First-principles data

At the optB88-vdW//r2SCAN+rVV10 level, the reaction O-H* + ZrCl4 → O-ZrCl3* + HCl at a full inhibitor layer of (dimethylamino)trimethylsilane (bound by SiMe3(NMe2) + H* → SiC3H9* + C2H7N; 2.5 per nm²), less one molecule per cell, on amorphous HfO2 with 6.7 OH per nm² (1.19 nm² cell) (remark: not checked against measurements; one patch of a glass that a learned potential made) shows a ΔE‡ relative to the separated reactants of -1.31 eV, an energy barrier with respect to the adsorbed state of 0.79 eV, a change in transition-state energy due to the inhibitor (inhibited − uninhibited, most favorable site on each) of 0.16 eV, an adsorbed-product state energy with respect to the isolated reactants of -1.68 eV and a ΔE, separated reactants → separated products of -1.37 eV.
According to transition-state theory on r2SCAN+rVV10, the reaction Ru(EtCp)2 → RuC14H17* + H* (Ru(EtCp)2 = bis(ethylcyclopentadienyl)ruthenium) at a full inhibitor layer of aniline (bound by aniline → C6H6N* + H*; 1.4 per nm²) on dehydrated amorphous SiO2 with 1.4 free OH groups per nm² and strained, exposed Si atoms (1.45 nm² cell, gas at 10 Pa) (remark: not checked against measurements; one patch of a glass that a learned potential made; the product can fall back, so it assumes a further step that takes 1 s; the slab has a lower form; with estimated vibrations) has a log10 of the site-normalized net reaction rate in s⁻¹ at 150 °C, with competing channels neglected of -22.0, a log10 of the site-normalized net reaction rate in s⁻¹ at 250 °C, with competing channels neglected of -20.9 and a log10 of the site-normalized net reaction rate in s⁻¹ at 350 °C, with competing channels neglected of -20.1.
According to transition-state theory on optB88-vdW//r2SCAN+rVV10, the reaction Hf(NMe2)4 → C8H23HfN4* + H* (by C-H scission; Hf(NMe2)4 = tetrakis(dimethylamido)hafnium) at a full inhibitor layer of benzoic acid (bound by PhCOOH → C7H5O2* + ½ H2; 2.0 per nm²), less one molecule per cell, on bare W(110) surface (1.48 nm² cell, gas at 10 Pa) (remark: not checked against measurements; with estimated vibrations) has an Arrhenius Ea of the reaction from the adsorbed state at 250 °C of 0.33 eV, a log10 of the rate constant from the adsorbed state in s⁻¹ at 250 °C of 9.9, a log10 of the rate constant of the reverse reaction in s⁻¹ at 250 °C of 8.0 and a log10 of the fraction of impinging molecules that react at 250 °C of 0.0.
At the transition-state theory on r2SCAN+rVV10 level, the reaction [CH3O3S]* + Ru(tmm)(CO)3 → [CH3O3S]Ru(tmm)(CO)2* + CO (Ru(tmm)(CO)3 = tricarbonyl(trimethylenemethane)ruthenium) at a full inhibitor layer of methanesulfonic acid (bound by MeSO3H → CH3SO3* + ½ H2; 5.6 per nm²), less one molecule per cell, on clean TiN(100) (1.78 nm² cell, gas at 10 Pa) (remark: not checked against measurements; its electronic state is in doubt; with estimated vibrations) shows an EA (Arrhenius) for volatile product desorption at 250 °C of 0.84 eV, a log10 A (s⁻¹) for desorption of the gaseous product at 250 °C of 15.8 and a log10[k_des(product) (s⁻¹)] at 250 °C of 7.7.